Relaxed structures from a DFT study of interstitial Fe in GaAlAs2 (P-4m2)

They can include metastable forms and reference structures, such as a clean host or a free molecule. Learned potentials proposed many of the starting structures, and made any amorphous part.

A periodic cell (Al12As24FeGa12, charge +2, atomic moments summing to 3.6 μB), relaxed in r2SCAN with forces of up to 0.14 eV/Å left:
49
Lattice="-4.0142 -8.0284 -5.6691 4.0142 -8.0284 5.6691 -8.0284 4.0142 5.6691" pbc="T T T"
Al -6.088 -6.046 -2.795
Al -1.989 -6.045 -2.756
As -2.034 -12.065 -1.457
As -6.008 -8.057 -1.433
As -2.011 -8.067 -1.415
As -5.99 -4.024 -1.436
As -2.011 -4.023 -1.414
Ga -0.073 -11.983 -0.026
Ga -4.016 -8.05 -0.002
Ga -7.963 -4.106 -0.006
Ga -4.005 -4.044 0.016
Ga -0.067 -0.096 -0.02
As -0.013 -14.065 1.419
As -4.01 -10.056 1.408
As 0.003 -10.037 1.427
As -8.033 -6.074 1.419
As -3.999 -6.056 1.415
As -0.004 -6.043 1.406
As -8.019 -2.031 1.431
As -3.996 -2.027 1.404
As 0.004 -2.047 1.426
Al -6.037 -10.054 2.755
Al -2.015 -10.052 2.822
Al 2.008 -10.065 2.835
Al -10.033 -6.032 2.83
Al -6.011 -5.967 2.773
Al -1.997 -6.033 2.827
Al -5.955 -2.034 2.846
Al -2.006 -2.03 2.83
As -6.005 -12.091 4.221
As -6.007 -8.011 4.227
As -1.987 -8.049 4.223
As 1.987 -8.041 4.213
As -2.005 -4.034 4.229
As -6.028 -0.029 4.241
As -6.025 -4.035 4.251
Fe -6.064 -10.052 5.628
Ga -3.998 -4.027 5.648
Ga -4.006 -0.028 5.64
Ga 0.002 -8.056 5.666
Ga -3.951 -7.983 5.657
Ga -8.032 -4.025 5.662
Ga -0.013 -4.021 5.65
Ga -8.029 -0.029 5.665
As -4.018 -6.015 7.092
As 0.009 -6.031 7.057
As -4.032 -2.026 7.063
Al -1.993 -6.114 8.445
Al -6.028 -2.024 8.475

A periodic cell (Al12As24FeGa12, charge +4), relaxed in r2SCAN with forces of up to 0.13 eV/Å left:
49
Lattice="-4.0142 -8.0284 -5.6691 4.0142 -8.0284 5.6691 -8.0284 4.0142 5.6691" pbc="T T T"
Fe -4.088 -8.038 -2.98
Al -6.092 -5.937 -2.847
As -2.169 -8.014 -1.488
As -2.038 -12.055 -1.435
As -5.911 -8.009 -1.448
As -6.006 -3.988 -1.401
As -2.034 -3.958 -1.417
Ga -4.029 -12.023 -0.001
Ga -8.019 -3.975 -0.013
Ga -4.019 -4.003 0.016
Ga -3.994 -8.02 0.181
As 0.013 -14.058 1.443
As -0.036 -10.035 1.445
As -7.978 -5.982 1.396
As -0.032 -5.997 1.428
As -8.003 -1.984 1.409
As -4.016 -1.969 1.394
As 0.029 -1.96 1.401
As -4.011 -10.066 1.456
As -4.011 -5.973 1.462
Al -6.024 -10.01 2.827
Al -9.965 -6.061 2.805
Al -6.009 -1.997 2.808
Al -2.066 -2.043 2.823
Al -9.961 -1.928 2.818
Al -2.028 -10.012 2.866
Al -6.014 -6.019 2.851
Al -2.02 -6.013 2.86
As -5.986 -12.021 4.223
As 1.977 -8 4.217
As -6.022 -3.993 4.217
As -2.003 -4.002 4.249
As -5.991 0.043 4.195
As -5.989 -8.032 4.255
As -2.012 -8.012 4.252
Ga -8.029 -7.873 5.533
Ga -8.018 -0.108 5.546
Ga -0.016 -8.002 5.648
Ga -3.993 -8.001 5.675
Ga -7.913 -4.007 5.714
Ga -4.01 -4.013 5.657
Ga -4.108 0.014 5.733
As -4.015 -5.999 7.069
As -0.009 -6.008 7.06
As -3.984 -2.01 7.062
Al -5.999 -5.988 8.466
Al -2.014 -5.979 8.456
Al -6 -1.993 8.452
Ga -4.009 -3.977 11.169

A periodic cell (Al12As24FeGa12, charge +4, atomic moments summing to 3.6 μB), relaxed in r2SCAN with forces of up to 0.11 eV/Å left:
49
Lattice="-4.0142 -8.0284 -5.6691 4.0142 -8.0284 5.6691 -8.0284 4.0142 5.6691" pbc="T T T"
Fe -4.025 -8.01 -2.872
Al -6.089 -5.925 -2.846
As -2.027 -12.054 -1.425
As -6.011 -8.004 -1.418
As -2.007 -8.012 -1.429
As -6.017 -3.973 -1.403
As -2.033 -3.963 -1.413
Ga -4.021 -12.026 -0.012
Ga -8.032 -3.981 -0.026
Ga -4.022 -3.991 0.001
Ga -4.002 -8.011 0.1
As -0.002 -14.023 1.416
As -4.009 -10.043 1.426
As -0.014 -10.029 1.444
As -8 -5.986 1.395
As -4.012 -5.982 1.432
As -0.011 -5.999 1.432
As -8.011 -1.989 1.402
As -4.03 -1.971 1.399
As -0.001 -1.989 1.41
Al -6.021 -10.011 2.808
Al -2.02 -10.005 2.836
Al -9.969 -6.069 2.813
Al -6.018 -6.018 2.826
Al -2.014 -6.013 2.832
Al -2.075 -2.06 2.823
Al -6.02 -1.998 2.811
Al -9.967 -1.921 2.819
As -6 -12.021 4.221
As -5.993 -8.025 4.242
As -2.01 -8.008 4.247
As 1.979 -8.007 4.226
As -6.008 -4.003 4.221
As -6.011 0.032 4.205
As -2.005 -4.017 4.258
Ga -0.012 -8.002 5.64
Ga -8.017 -7.895 5.557
Ga -4.013 -4.01 5.648
Ga -8.02 -0.091 5.564
Ga -3.998 -8.001 5.657
Ga -7.909 -4.004 5.714
Ga -4.114 0.006 5.718
As -4.016 -6.002 7.074
As -0.014 -6.006 7.067
As -4 -2.011 7.075
Al -6.001 -5.994 8.471
Al -2.016 -5.988 8.46
Al -6.004 -1.995 8.467
Ga -4.012 -3.99 11.193

A periodic cell (Al12As24FeGa12, atomic moments summing to 2.1 μB), relaxed in r2SCAN:
49
Lattice="-4.0142 -8.0284 -5.6691 4.0142 -8.0284 5.6691 -8.0284 4.0142 5.6691" pbc="T T T"
Al -2.003 -10.084 -2.801
Al -6.019 -6.033 -2.829
Al -2.001 -5.982 -2.808
As -2.008 -12.067 -1.398
As -6.025 -8.029 -1.419
As -1.996 -8.028 -1.446
As -6.003 -4.013 -1.429
As -2.005 -3.997 -1.399
Ga -4.007 -8.029 -0.011
Ga -8.001 -4.011 -0.044
Ga -4.006 -4.014 0.025
As 0.007 -14.031 1.437
As -4.011 -10.033 1.415
As 0.006 -10.033 1.422
As -8.044 -6.041 1.421
As -4.013 -6.028 1.425
As 0.003 -6.024 1.421
Fe -10.031 -4.034 1.371
As -8.035 -1.992 1.423
As -4.015 -2.006 1.43
As 0.006 -2.019 1.444
Al -6.021 -10.023 2.82
Al -2.006 -10.027 2.829
Al -6.03 -6.015 2.827
Al -2.003 -6.023 2.836
Al -6.028 -2.016 2.838
Al -2.005 -2.002 2.848
As -6.031 -12.043 4.192
As -6.027 -8.024 4.23
As -2.006 -8.03 4.245
As 1.998 -8.033 4.242
As -6.016 -4.018 4.24
As -2.004 -4.016 4.243
As -6.026 -0.006 4.235
Ga 3.99 -8.027 5.646
Ga -8.012 -8.027 5.673
Ga -4.026 -8.03 5.653
Ga -0.005 -8.034 5.678
Ga -8.016 -4.012 5.664
Ga -4.008 -4.02 5.669
Ga -0.007 -4.022 5.681
Ga -8.012 0.003 5.679
Ga -4.029 -0.008 5.66
As -4.015 -6.03 7.08
As 0.003 -6.031 7.095
As -4.017 -2.012 7.082
Al -6.013 -6.027 8.5
Al -2.009 -6.038 8.493
Al -6.017 -2.009 8.501

A periodic cell (Al12As24FeGa12, charge -2), relaxed in r2SCAN:
49
Lattice="-4.0142 -8.0284 -5.6691 4.0142 -8.0284 5.6691 -8.0284 4.0142 5.6691" pbc="T T T"
Al -2.027 -10.014 -2.847
Al -6.058 -6.02 -2.816
As -2.072 -12.016 -1.452
As -6.025 -8.03 -1.41
As -1.988 -8.027 -1.421
As -5.953 -4.018 -1.41
As -1.948 -4.009 -1.426
Ga -0.053 -12.145 -0.051
Ga -4.028 -12.02 0.032
Ga 0.004 -8.06 0.024
Ga -8.02 -8.046 0.018
Ga -3.997 -8.046 0.022
Ga -3.946 -4.033 0.005
Ga -7.916 -4.039 0.051
As -0.007 -10.112 1.369
As -4.013 -6.035 1.446
As 0.015 -6.02 1.412
As -8 -1.999 1.427
As -3.985 -2.015 1.42
As 0.021 -1.931 1.366
As -4.056 -10.031 1.466
As -8.011 -6.056 1.465
As -0.034 -14.063 1.587
Al -1.994 -10.056 2.819
Al 1.976 -10.056 2.809
Al -1.985 -6.026 2.836
Al -10.022 -2.004 2.827
Al -1.963 -1.991 2.82
Al -6.083 -10.023 2.914
Al -6.025 -6.07 2.878
Al -5.988 -2.003 2.854
As 1.983 -8.062 4.213
As -1.955 -8.041 4.232
As -6.031 -4.03 4.237
As -2.006 -4.01 4.235
As -5.997 0.018 4.246
As -5.846 -12.044 4.269
As -5.88 -8.005 4.28
Fe -6.687 -10.014 5.317
Ga -8.034 -11.949 5.595
Ga -3.922 -7.996 5.698
Ga 0.027 -8.038 5.671
Ga -4.021 -4.001 5.651
Ga -7.987 0.031 5.693
As -4.003 -5.98 7.12
As -0.027 -6.025 7.099
As -4.022 -2.017 7.081
Al -2.025 -5.966 8.549
Al -6.003 -2.008 8.524

A periodic cell (Al12As24FeGa12, charge -1, atomic moments summing to 1.5 μB), relaxed in r2SCAN with forces of up to 0.11 eV/Å left:
49
Lattice="-4.0142 -8.0284 -5.6691 4.0142 -8.0284 5.6691 -8.0284 4.0142 5.6691" pbc="T T T"
Al -2.018 -10.007 -2.842
Al -6.067 -6.019 -2.799
Al -1.983 -6.026 -2.774
As -2.085 -12.019 -1.459
As -6.02 -8.033 -1.408
As -1.967 -8.042 -1.393
As -5.968 -4.014 -1.402
As -1.954 -3.999 -1.401
Ga -0.096 -12.093 -0.055
Ga -4.042 -12.023 0.018
Ga 0.026 -8.051 0.039
Ga -8.017 -8.045 0.014
Ga -3.993 -8.036 0.011
Ga -7.942 -4.035 0.04
Ga -3.961 -4.023 0.014
As 0.005 -10.096 1.388
As -4.023 -10.031 1.441
As -8.013 -6.048 1.447
As -4.003 -6.03 1.435
As 0.018 -6.011 1.417
As -8.021 -1.997 1.431
As -3.99 -2.011 1.424
As 0.019 -1.945 1.383
As -0.01 -14.046 1.606
Al -1.989 -10.054 2.827
Al 1.994 -10.06 2.818
Al -6.019 -6.027 2.848
Al -1.985 -6.024 2.837
Al -5.997 -2.013 2.848
Al -1.974 -1.994 2.827
Al -6.036 -10.041 2.884
As -5.874 -12.082 4.237
As 1.982 -8.056 4.211
As -1.957 -8.04 4.234
As -6.019 -4.022 4.248
As -2.012 -4.011 4.234
As -5.999 -0.003 4.25
As -5.906 -7.991 4.252
Fe -6.698 -10.011 5.325
Ga -3.932 -8.002 5.683
Ga 0.025 -8.039 5.672
Ga -4.011 -3.998 5.661
Ga -7.989 0.031 5.697
As -4.004 -5.99 7.103
As -0.012 -6.023 7.086
As -4.004 -2.011 7.096
Al -2.018 -6.023 8.513
Al -6.006 -2.008 8.516
Ga -4.033 -3.957 11.262

A periodic cell (Al12As24FeGa12, charge -1, atomic moments summing to 2.5 μB), relaxed in r2SCAN:
49
Lattice="-4.0142 -8.0284 -5.6691 4.0142 -8.0284 5.6691 -8.0284 4.0142 5.6691" pbc="T T T"
Al -2.009 -10.049 -2.818
Al -6.013 -6.031 -2.833
Al -2.006 -6.013 -2.824
As -2.02 -12.053 -1.413
As -5.998 -8.032 -1.426
As -2 -8.027 -1.421
As -6.004 -4.013 -1.432
As -2.012 -4.009 -1.416
Ga -3.983 -8.028 0.025
Ga 0.011 -8.024 0.015
Ga -7.993 -4.015 -0.014
Ga -4.011 -4.008 0.02
Fe -10.031 -4.021 1.348
As -0.004 -14.025 1.426
As -4.024 -10.051 1.423
As 0.006 -10.039 1.416
As -8.04 -6.051 1.422
As -4.023 -6.008 1.433
As 0.004 -6.012 1.42
As -8.034 -1.976 1.419
As -4.016 -2.01 1.432
As -0.01 -2.042 1.431
Al -6.026 -10.044 2.828
Al -2.004 -10.033 2.819
Al -6.036 -6.016 2.833
Al -2.001 -6.013 2.829
Al -6.032 -2.011 2.833
Al -2.001 -2.01 2.845
As -6.024 -12.047 4.209
As -6.021 -8.031 4.231
As -1.991 -8.027 4.223
As 2.002 -8.033 4.231
As -6.026 -4.014 4.241
As -6.016 -0.002 4.233
As -2.016 -4.017 4.255
Ga -8.022 -8.027 5.667
Ga -3.999 -8.022 5.656
Ga 0.01 -8.036 5.676
Ga 3.988 -8.034 5.661
Ga -4.025 -4.017 5.681
Ga -0.015 -4.032 5.688
Ga -8.017 -0.003 5.667
Ga -3.998 -0.008 5.659
As -4.019 -6.022 7.083
As -0.001 -6.035 7.097
As -4.021 -2.014 7.083
Al -6.018 -6.028 8.5
Al -2.009 -6.024 8.496
Al -6.019 -2.005 8.502

A periodic cell (Al12As24FeGa12, charge +1, atomic moments summing to 2.9 μB), relaxed in r2SCAN:
49
Lattice="-4.0142 -8.0284 -5.6691 4.0142 -8.0284 5.6691 -8.0284 4.0142 5.6691" pbc="T T T"
Al -2.044 -10.108 -2.757
Al -6.019 -6.055 -2.842
Al -2.014 -5.981 -2.783
As -5.921 -4.013 -1.488
As -2.007 -12.093 -1.388
As -6.039 -8.027 -1.408
As -2.007 -8.036 -1.419
As -1.987 -3.987 -1.408
Ga -7.877 -3.994 -0.107
Ga -4.036 -8.029 0.006
Ga -3.978 -4.019 0.025
As 0.011 -14.046 1.419
As -4.013 -10.04 1.417
As 0.01 -10.031 1.408
As -8.064 -5.986 1.408
As -4.023 -6.026 1.424
As -0.009 -6.026 1.425
Fe -10.02 -4.04 1.358
As -8.035 -2.022 1.403
As -4.018 -2.007 1.419
As -0.014 -2.031 1.442
Al -6.018 -10.019 2.835
Al -1.997 -10.009 2.807
Al -6.036 -5.999 2.833
Al -2.016 -6.024 2.841
Al -6.021 -2.023 2.838
Al -2.032 -2.001 2.862
As -6.026 -8.013 4.231
As -2.016 -8.031 4.244
As 1.967 -8.037 4.225
As -6.011 -4.011 4.248
As -2.006 -4.018 4.243
As -6.03 -0.012 4.237
As -5.998 -12.041 4.252
Ga 3.93 -8.045 5.638
Ga -8.006 -8.02 5.666
Ga -4.025 -8.015 5.656
Ga -0.024 -8.028 5.683
Ga -8.001 -4.008 5.668
Ga -4.002 -4.013 5.671
Ga -0.017 -4.023 5.682
Ga -8.009 -0.017 5.672
Ga -4.043 0 5.67
As -4.003 -6.019 7.091
As 0 -6.026 7.099
As -4.013 -2.007 7.092
Al -6.012 -6.025 8.485
Al -2.004 -6.035 8.513
Al -6.021 -2.014 8.489

A periodic cell (Al12As24FeGa12, charge +3, atomic moments summing to 4.2 μB), relaxed in r2SCAN:
49
Lattice="-4.0142 -8.0284 -5.6691 4.0142 -8.0284 5.6691 -8.0284 4.0142 5.6691" pbc="T T T"
Fe -4.021 -8.03 -2.847
Al -6.091 -5.949 -2.835
As -2.027 -12.071 -1.416
As -6.023 -8.024 -1.419
As -2.002 -8.03 -1.423
As -6.02 -3.996 -1.405
As -2.031 -3.988 -1.407
Ga -8.03 -4.004 -0.005
Ga -4.027 -4.013 0.016
Ga -4.01 -8.03 0.113
As -0.001 -14.045 1.419
As -4.009 -10.062 1.43
As -7.998 -6.008 1.406
As -4.013 -6.002 1.437
As -0.01 -6.018 1.444
As -8.009 -2.007 1.404
As -4.032 -1.995 1.403
As -0.001 -2.01 1.415
As -0.013 -10.047 1.45
Al -6.02 -10.03 2.828
Al -9.969 -6.088 2.829
Al -6.016 -6.039 2.848
Al -2.078 -2.077 2.835
Al -6.022 -2.018 2.828
Al -9.965 -1.943 2.83
Al -2.02 -10.023 2.854
Al -2.017 -6.035 2.853
As -5.995 -12.042 4.226
As -5.993 -8.045 4.248
As 1.98 -8.03 4.233
As -6.006 -4.02 4.227
As -6.009 0.011 4.212
As -2.008 -8.03 4.253
As -2.009 -4.033 4.258
Ga -8.015 -7.922 5.579
Ga -8.018 -0.109 5.585
Ga -3.998 -8.017 5.675
Ga -0.012 -8.023 5.664
Ga -7.905 -4.02 5.734
Ga -4.013 -4.033 5.671
Ga -0.014 -4.016 5.672
Ga -4.117 -0.017 5.745
As -4.013 -6.023 7.083
As -0.014 -6.024 7.07
As -4 -2.034 7.085
Al -5.998 -6.016 8.489
Al -2.014 -6.008 8.479
Al -6.002 -2.016 8.489
Ga -4.009 -4.012 11.211

A periodic cell (Al12As24FeGa12, charge +3, atomic moments summing to 4.2 μB), relaxed in r2SCAN:
49
Lattice="-4.0142 -8.0284 -5.6691 4.0142 -8.0284 5.6691 -8.0284 4.0142 5.6691" pbc="T T T"
Al -2.015 -10.045 -2.839
Al -6.089 -6.056 -2.794
Al -2.004 -6.042 -2.729
As -2.028 -12.063 -1.458
As -6.006 -8.064 -1.438
As -2.005 -8.071 -1.414
As -5.978 -4.027 -1.448
As -2.01 -4.014 -1.406
Ga -0.087 -11.966 -0.012
Ga -4.016 -8.043 -0.011
Ga -0.009 -8.029 0.004
Ga -7.935 -4.125 -0.015
Ga -4.008 -4.053 0.018
Ga -0.003 -4.044 0.002
Ga -0.085 -0.115 -0.006
As 0.006 -14.063 1.408
As -3.989 -10.059 1.384
As 0.003 -10.028 1.434
As -8.043 -6.082 1.418
As -3.999 -6.063 1.417
As -0.001 -6.037 1.412
As -0.008 -2.054 1.436
As -8.03 -2.031 1.405
As -4.019 -2.03 1.4
Al -6.016 -10.053 2.697
Al -2.015 -10.05 2.818
Al 2.001 -10.061 2.842
Al -6.013 -5.969 2.762
Al -1.996 -6.027 2.823
Al -2.025 -2.036 2.829
Al -5.945 -2.035 2.879
As -6.018 -12.058 4.237
As -6.017 -8.05 4.242
As -1.977 -8.046 4.214
As 1.984 -8.036 4.22
As -2.009 -4.034 4.229
As -6.035 -0.011 4.248
As -6.037 -4.05 4.261
Ga -3.997 -4.023 5.64
Ga -0.012 -4.028 5.636
Ga -4.001 -0.033 5.631
Fe -6.032 -10.056 5.651
Ga -0.002 -8.056 5.667
Ga -3.916 -7.964 5.658
As -4.028 -6.005 7.097
As 0.017 -6.028 7.055
As -4.04 -2.026 7.061
Al -1.991 -6.112 8.43
Al -6.029 -2.022 8.479

A periodic cell (Al12As24FeGa12, charge +2, atomic moments summing to 3.6 μB), relaxed in r2SCAN:
49
Lattice="-4.0142 -8.0284 -5.6691 4.0142 -8.0284 5.6691 -8.0284 4.0142 5.6691" pbc="T T T"
Al -2.022 -10.031 -2.825
Al -6.06 -6.033 -2.801
Al -2.018 -6.026 -2.827
As -2.064 -12.034 -1.406
As -6.053 -8.033 -1.401
As -2.059 -8.028 -1.413
As -6.046 -4.033 -1.394
As -2.056 -4.033 -1.402
Ga -8.049 -8.016 0.023
Ga -4.056 -8.027 0.016
Ga -8.053 -4.017 0.02
Ga -4.052 -4.024 0.031
Ga -11.968 -4.01 0.056
As -0.035 -10.058 1.426
As -4.054 -10.035 1.418
As -8.063 -6.016 1.43
As -4.069 -6.03 1.431
As -0.053 -5.958 1.422
As -8.047 -2.014 1.432
As -0.035 -14.046 1.459
As -4.046 -2.039 1.46
As -0.038 -2 1.46
Al -6.05 -10.041 2.842
Fe 0.014 -8.032 2.794
Al -6.07 -6.003 2.84
Al -2.093 -5.967 2.842
Al -2.096 -10.086 2.863
Al -6.057 -2.003 2.854
Al -2.047 -2.003 2.868
As -6.027 -12.04 4.244
As -6.044 -8.017 4.232
As -2.043 -8.025 4.272
As 1.982 -8.036 4.307
As -6.038 -4.008 4.259
As -2.041 -4.005 4.274
As -6.027 -0.001 4.255
Ga -8.054 -8.134 5.602
Ga -8.062 -3.99 5.603
Ga -8.045 0.117 5.602
Ga -4.114 -8.027 5.728
Ga -4.043 -3.998 5.688
Ga -0.045 -4.024 5.695
Ga -0.031 -8.047 5.785
As -4.022 -6.004 7.097
As -0.027 -6.012 7.12
As -4.035 -2.002 7.097
Al -5.992 -6.069 8.519
Al -2.029 -6.025 8.525
Al -6.02 -1.976 8.498

A periodic cell (Al12As24FeGa12, charge +2, atomic moments summing to 3.6 μB), relaxed in r2SCAN with forces of up to 0.31 eV/Å left:
49
Lattice="-4.0142 -8.0284 -5.6691 4.0142 -8.0284 5.6691 -8.0284 4.0142 5.6691" pbc="T T T"
Al -6.037 -5.991 -2.829
As -1.998 -12.031 -1.395
As -6.065 -8.006 -1.441
As -2.03 -7.964 -1.442
As -6.038 -4.012 -1.402
As -2.025 -3.992 -1.39
Fe -2.071 -9.871 -0.024
Ga -4.131 -7.937 0.021
Ga -8.045 -3.997 0.008
Ga -4.038 -3.978 0.019
As -0.014 -14.086 1.435
As -4.05 -10.039 1.436
As -8.024 -6.003 1.415
As -4.03 -5.979 1.445
As -8.022 -1.998 1.423
As -4.035 -1.987 1.434
As -0.026 -2.019 1.423
As 0.016 -10.075 1.457
As -0.011 -6.006 1.453
Al -10.042 -6.023 2.764
Al -6.042 -6 2.846
Al -2.03 -1.987 2.828
Al -10.031 -1.89 2.777
Al -6.085 -10.027 2.896
Al -2.006 -10.021 2.906
Al -2.022 -6.003 2.85
Al -6.032 -1.98 2.853
As -5.994 -8.008 4.245
As -6.017 -4 4.246
As -2.053 -3.987 4.232
As -6.025 -12.043 4.255
As -2.012 -7.998 4.253
As 1.995 -8.003 4.274
As -6.032 0.019 4.253
Ga -7.951 -8.092 5.687
Ga -4.004 -8.018 5.685
Ga -0.018 -8.021 5.684
Ga -0.085 -4.068 5.656
Ga -7.971 -3.985 5.707
Ga -4.031 -4.003 5.693
Ga -8.021 -0.007 5.671
Ga -4.039 0.021 5.674
Ga -8.027 3.993 5.669
As -4.014 -6.011 7.091
As -0.012 -6.021 7.104
As -4.009 -1.982 7.088
Al -2.018 -6.011 8.512
Al -6.009 -2.034 8.486
Al -5.958 -5.995 8.558

A periodic cell (Al12As24FeGa12, charge +1, atomic moments summing to 2.9 μB), relaxed in r2SCAN with forces of up to 0.17 eV/Å left:
49
Lattice="-4.0142 -8.0284 -5.6691 4.0142 -8.0284 5.6691 -8.0284 4.0142 5.6691" pbc="T T T"
Al -2.036 -10.02 -2.845
Al -6.029 -6.012 -2.844
Al -2.023 -6.017 -2.828
As -2.03 -12.031 -1.416
As -6.052 -8.016 -1.426
As -2.031 -8.025 -1.421
As -6.055 -4.014 -1.417
As -2.035 -4.01 -1.422
Ga -0.006 -16.043 0.011
Ga -0.017 -12.045 0.026
Ga -4.04 -7.985 -0.017
Ga -0.031 -8.04 0.007
Ga -8.057 -4.009 0.015
Ga -4.04 -4.036 -0.012
Ga -0.024 -3.989 -0.007
Ga -4.026 -11.853 0.066
As -0.011 -14.047 1.427
As -0.03 -10.034 1.428
As -8.055 -6.02 1.422
As -4.062 -6.013 1.432
As -0.029 -6.01 1.415
As -8.05 -2.001 1.426
As -0.023 -1.998 1.417
As -4.036 -9.934 1.485
As -4.037 -2.079 1.482
Al 1.97 -10.038 2.834
Al -6.066 -6.014 2.849
Al -2.057 -6.02 2.811
Al -1.995 -1.998 2.85
Al -6.062 -10.025 2.869
Al -2.002 -10.029 2.863
Al -6.069 -2.007 2.862
As -6.04 -12.042 4.245
As -6.043 0.009 4.242
As -6.058 -8.016 4.256
As -2.041 -8.018 4.272
As 1.987 -8.025 4.252
As -6.055 -4.012 4.258
As -2.024 -4.009 4.27
Fe -0.01 -6.016 4.48
Ga -0.021 -8.184 5.731
Ga -4.067 -8.018 5.695
Ga -4.055 -4.023 5.686
Ga -4.042 0.013 5.667
As -4.048 -6.015 7.103
As -0.02 -6.002 7.063
As -4.016 -2.001 7.079
Al -2.039 -6.016 8.499
Al -6.014 -2 8.471

A periodic cell (Al12As24FeGa12, charge +1, atomic moments summing to 2.9 μB), relaxed in r2SCAN:
49
Lattice="-4.0142 -8.0284 -5.6691 4.0142 -8.0284 5.6691 -8.0284 4.0142 5.6691" pbc="T T T"
Al -6.061 -6.042 -2.813
Al -1.994 -6.047 -2.766
As -2.019 -12.064 -1.439
As -6.015 -8.053 -1.432
As -2.008 -8.069 -1.412
As -6.009 -4.024 -1.438
As -2.004 -4.02 -1.42
Ga -0.023 -11.996 -0.029
Ga -4.018 -8.049 0.002
Ga -8.014 -4.088 -0.032
Ga -4.008 -4.031 -0.006
Ga -0.033 -0.098 -0.018
As -0.005 -14.078 1.421
As -4.022 -10.052 1.421
As 0.001 -10.046 1.429
As -8.038 -6.057 1.407
As -3.997 -6.036 1.403
As 0.003 -6.044 1.412
As -8.026 -2.035 1.435
As -4.002 -2.026 1.402
As 0.005 -2.05 1.432
Al -6.027 -10.052 2.831
Al -2.016 -10.05 2.824
Al -10.029 -6.041 2.835
Al -6.012 -5.976 2.764
Al -1.999 -6.034 2.828
Al -5.972 -2.03 2.843
Al -2.008 -2.028 2.83
As -6.032 -12.133 4.203
As -6.02 -7.972 4.203
As -1.998 -8.048 4.228
As 2.002 -8.048 4.219
As -6.022 -4.034 4.244
As -2.005 -4.032 4.234
As -6.025 -0.021 4.234
Fe -6.057 -10.052 5.628
Ga -3.99 -8.005 5.645
Ga 0.008 -8.055 5.656
Ga -8.027 -4.033 5.669
Ga -4.002 -4.024 5.658
Ga -0.007 -4.02 5.66
Ga -8.023 -0.028 5.668
Ga -4.011 -0.032 5.651
As -4.024 -6.03 7.076
As 0.014 -6.04 7.057
As -4.014 -2.026 7.086
Al -1.998 -6.1 8.432
Al -6.019 -6.046 8.499
Al -6.02 -2.024 8.488

A periodic cell (Al12As24FeGa12, charge +1, atomic moments summing to 2.9 μB), relaxed in r2SCAN with forces of up to 0.11 eV/Å left:
49
Lattice="-4.0142 -8.0284 -5.6691 4.0142 -8.0284 5.6691 -8.0284 4.0142 5.6691" pbc="T T T"
Al -2.024 -10.028 -2.824
Al -6.049 -6.035 -2.806
Al -2.028 -6.021 -2.824
As -2.067 -12.04 -1.429
As -6.047 -8.038 -1.404
As -2.047 -8.027 -1.412
As -6.04 -4.037 -1.394
As -2.058 -4.018 -1.414
Ga -0.049 -12.11 -0.06
Ga -8.049 -8.016 0.021
Ga -4.045 -8.026 0.02
Ga -0.037 -8.007 -0.009
Ga -11.998 -4.013 0.045
Ga -8.049 -4.007 0.017
Ga -4.041 -4.035 0.036
As -0.032 -14.044 1.441
As -0.026 -10.091 1.409
As -4.04 -10.037 1.425
As -8.056 -6.011 1.431
As -0.044 -5.939 1.385
As -8.052 -2.002 1.435
As -0.031 -2.004 1.449
As -4.04 -6.036 1.452
As -4.041 -2.038 1.46
Al 1.98 -10.066 2.834
Al -6.045 -10.036 2.838
Fe 0.012 -8.03 2.833
Al -6.057 -6.004 2.844
Al -2.028 -6.01 2.849
Al 1.979 -5.994 2.816
Al -2.062 -10.078 2.863
Al -6.054 -2.007 2.858
Al -2.035 -2.018 2.866
As -6.031 -12.035 4.248
As -6.06 -8.021 4.232
As -6.03 0.007 4.249
As -2.06 -8.059 4.295
As 1.97 -8.018 4.305
As -6.052 -4.01 4.266
As -2.037 -4.025 4.272
Ga -8.056 0.098 5.601
Ga -4.122 -8.007 5.723
Ga -4.045 -4.003 5.684
Ga -0.037 -4.017 5.687
Ga -0.046 -8.039 5.78
As -4.038 -5.997 7.113
As -0.026 -6.006 7.122
As -4.04 -2.002 7.098
Al -2.031 -6.015 8.522

A periodic cell (Al12As24FeGa12, charge +1, atomic moments summing to 2.8 μB), relaxed in r2SCAN:
49
Lattice="-4.0142 -8.0284 -5.6691 4.0142 -8.0284 5.6691 -8.0284 4.0142 5.6691" pbc="T T T"
Fe -4.006 -8.031 -2.832
Al -6.012 -6.01 -2.841
As -2.03 -12.042 -1.433
As -6.037 -8.062 -1.384
As -2.007 -8.006 -1.383
As -6.019 -4.028 -1.413
As -2.029 -4.006 -1.443
Ga -8.029 -4.01 -0.004
Ga -4.016 -4.016 0
Ga -4.015 -8.036 0.098
As -0.01 -13.981 1.372
As -4.008 -10.065 1.445
As 0.001 -10.043 1.432
As -8.026 -5.999 1.43
As -4.009 -6.004 1.437
As -0.001 -6.024 1.425
As -0.001 -2.069 1.388
As -8.022 -2.007 1.409
As -4.011 -2.011 1.407
Al -6.024 -10.037 2.84
Al -10.041 -6.039 2.82
Al -6.015 -6.015 2.836
Al -2.003 -6.035 2.846
Al -2.031 -2.054 2.838
Al -10.024 -1.975 2.805
Al -6.015 -2.011 2.82
Al -2.003 -10.049 2.851
As -6.021 -12.043 4.246
As -5.999 -8.023 4.231
As -2.003 -8.039 4.247
As 1.999 -8.026 4.239
As -6.003 -4.009 4.233
As -6.025 0.005 4.216
As -1.993 -4.037 4.255
Ga -8.026 -7.945 5.584
Ga -8.039 -0.077 5.595
Ga -4.004 -8.019 5.672
Ga 0 -8.03 5.668
Ga -7.956 -4.024 5.7
Ga -4.002 -4.014 5.664
Ga 0.003 -4.031 5.687
Ga -4.089 0.017 5.711
As -4.01 -6.014 7.082
As 0.007 -6.037 7.098
As -4.007 -2.008 7.085
Al -6.006 -6.013 8.496
Al -2.009 -6.008 8.493
Al -6.011 -2.006 8.497
Ga -4.02 -4.011 11.309
